Simulation summary

We ran PBE+D3(BJ) on ordered InTe₀.₂₅Se₀.₂₅S₀.₅ (No. 156) and found that its C33 is 34.56 GPa and its C44 is 11.00 GPa.
When ordered W₀.₁₂₅Mo₀.₈₇₅N (No. 156) is calculated with GGA-PBEsol, the C33 is 774.0 GPa, the C44 is 290.8 GPa, the Poisson's ratio (Hill) is 0.245, the polycrystalline longitudinal sound velocity is 8.118 km/s, the polycrystalline transverse sound velocity is 4.716 km/s and the θD from the mean sound velocity is 726.8 K.
When Se (No. 152) is calculated with GGA-PBEsol, the C33 is 103.4 GPa, the C44 is 38.30 GPa, the Poisson's ratio (Hill) is 0.224, the polycrystalline longitudinal sound velocity is 3.183 km/s, the polycrystalline transverse sound velocity is 1.897 km/s and the θD from the mean sound velocity is 216.6 K. Experimentally, it has a C33 of 74.1 GPa (hexagonal, single crystal, 300 K), a C44 of 14.9 GPa (hexagonal, single crystal, 300 K), a Poisson's ratio of 0.27, a longitudinal speed of sound of 3350 m/s (293 K) and a Debye temperature of 150 K (hexagonal, low-temperature value). Experimentally, Se (amorphous) has a transverse speed of sound of 0.96 km/s (290 K).
When PbSiC2 (I-42d) (on the lattice of SnSiC2) is calculated with GGA-PBE, the C33 is 291.1 GPa, the C44 is 159.1 GPa, the Poisson's ratio (Hill) is 0.246, the polycrystalline longitudinal sound velocity is 6.489 km/s, the polycrystalline transverse sound velocity is 3.767 km/s and the θD from the mean sound velocity is 527.8 K.
When hexagonal close-packed Mg (hexagonal close-packed starting structure) is calculated with GGA-PBEsol, the C33 is 70.67 GPa, the C44 is 19.25 GPa, the total energy with respect to the P63/mmc structure is -6.48 meV atom⁻¹, the Poisson's ratio (Hill) is 0.273, the polycrystalline longitudinal sound velocity is 6.021 km/s and the polycrystalline transverse sound velocity is 3.364 km/s. Experimentally, Mg (P63/mmc) has a C33 of 61.7 GPa (single crystal, 298 K, adiabatic, ultrasonic pulse), a C44 of 17 GPa (single crystal), a Poisson's ratio of 0.29 (hcp, polycrystal), a longitudinal speed of sound of 5.8 km/s (isotropic material) and a transverse speed of sound of 3.15 km/s (ultrasonic).
When WSSe (P-3m1) is calculated with PBE+D3(BJ), the C33 is 67.74 GPa, the C44 is 21.69 GPa and the Poisson's ratio (Hill) is 0.198.
We ran rev-vdW-DF2 on ordered W₀.₅Mo₀.₅Se₂ (No. 187) and found that its C33 is 50.07 GPa, its C44 is 16.98 GPa and its Poisson's ratio (Hill) is 0.207.
When ordered PbSe₀.₅Te₀.₅ (No. 166) (cell parameters taken from Sn₂SeTe) is calculated with GGA-PBEsol, the C33 is 86.28 GPa, the C44 is 62.16 GPa, the Poisson's ratio (Hill) is 0.291, the polycrystalline longitudinal sound velocity is 3.518 km/s, the polycrystalline transverse sound velocity is 1.910 km/s and the θD from the mean sound velocity is 207.5 K.
We ran r²SCAN on InGaAlSb₃ (No. 156) and found that its C33 is 97.94 GPa, its C44 is 25.44 GPa, its Poisson's ratio (Hill) is 0.264, its empirical Vickers hardness estimate is 4.255 GPa, its polycrystalline longitudinal sound velocity is 4.144 km/s and its polycrystalline transverse sound velocity is 2.345 km/s.
We ran GFN1-xTB (tight binding) on 2H-WS₂ (remark: doubtful: it relaxed to a cell whose proportions differ from the given one's by over 8%) and found that its C33 is 81.85 GPa, its C44 is 12.38 GPa and its Poisson's ratio (Hill) is 0.257.
When cristobalite-type BPO₄ (No. 82) (cell parameters taken from BAsO₄) is calculated with GGA-PBEsol, the C33 is 149.9 GPa, the C44 is 58.11 GPa, the Poisson's ratio (Hill) is 0.041, the polycrystalline longitudinal sound velocity is 6.997 km/s, the polycrystalline transverse sound velocity is 4.841 km/s and the θD from the mean sound velocity is 692.4 K.
When Cd2ZnS3 (P3m1) (on the lattice of Cd2ZnSe3) is calculated with GGA-PBE, the C33 is 67.14 GPa, the C44 is 17.53 GPa, the Poisson's ratio (Hill) is 0.231, the polycrystalline longitudinal sound velocity is 3.722 km/s, the polycrystalline transverse sound velocity is 2.202 km/s and the θD from the mean sound velocity is 240.0 K.
We ran r²SCAN on Si2SnGe (P-4m2) and found that its C33 is 125.8 GPa, its C44 is 61.65 GPa, its Poisson's ratio (Hill) is 0.215, its empirical Vickers hardness estimate is 7.684 GPa, its polycrystalline longitudinal sound velocity is 5.742 km/s and its polycrystalline transverse sound velocity is 3.459 km/s.
We ran r²SCAN on SnSi₅ (No. 156) and found that its C33 is 182.0 GPa, its C44 is 50.74 GPa, its Poisson's ratio (Hill) is 0.221, its empirical Vickers hardness estimate is 8.581 GPa, its polycrystalline longitudinal sound velocity is 7.024 km/s and its polycrystalline transverse sound velocity is 4.205 km/s.
When InGaO₃ (No. 148) is calculated with GGA-PBE, the C33 is 255.9 GPa, the C44 is 60.74 GPa, the Poisson's ratio (Hill) is 0.324, the polycrystalline longitudinal sound velocity is 6.280 km/s, the polycrystalline transverse sound velocity is 3.208 km/s and the θD from the mean sound velocity is 472.9 K.
We ran rVV10 on ordered HfSe₀.₅Te₁.₅ (No. 156) and found that its C33 is 39.30 GPa, its C44 is 6.55 GPa and its Poisson's ratio (Hill) is 0.300.